formula & case & method & remark & result \\
\hline
free-standing ZrO2 slab (parent phase: monoclinic P21/c, orientation: (010), cation layers: 3) & bare & r2SCAN+rVV10 & not checked against measurements; it may have no barrier to the lower form; only metastable & mean cation Bader charge Q_B in cation layer 1 from the surface, averaged over the upper and lower faces 2.58 e; mean cation Bader charge Q_B in cation layer 2 from the surface, averaged over the upper and lower faces 2.66 e \\
freestanding (110)-oriented tetragonal HfO2 (P42/nmc) thin film with a thickness of 6 cation layers & indexed on a 3.6 × 3.6 × 5.2 Å cell, with 1 HF taken up on each face per 26 Å² cell & r2SCAN+rVV10 & not checked against measurements; it may have no barrier to the lower form; only metastable & mean cation Bader charge Q_B in cation layer 1 from the surface, averaged over the upper and lower faces 2.66 e; mean cation Bader charge Q_B in cation layer 2 from the surface, averaged over the upper and lower faces 2.67 e; mean cation Bader charge Q_B in cation layer 3 from the surface, averaged over the upper and lower faces 2.67 e \\
free-standing Hf0.5Zr0.5O2 slab (parent phase: polar orthorhombic Pca21, orientation: (101), cation layers: 8) & polar axis c, Hf and Zr in alternate planes, with 4 H2O taken up on each face and 1 × (H⁺ taken off on the positive face and H⁺ added on the negative face) per 37 Å² cell & r2SCAN+rVV10 & not checked against measurements & cation Bader charge averaged over cation layer 1 (layer 1 at the positive polar face) 2.68 e; cation Bader charge averaged over cation layer 2 (layer 1 at the positive polar face) 2.66 e; cation Bader charge averaged over cation layer 3 (layer 1 at the positive polar face) 2.67 e; cation Bader charge averaged over cation layer 4 (layer 1 at the positive polar face) 2.67 e; cation Bader charge averaged over cation layer 5 (layer 1 at the positive polar face) 2.67 e; cation Bader charge averaged over cation layer 6 (layer 1 at the positive polar face) 2.67 e \\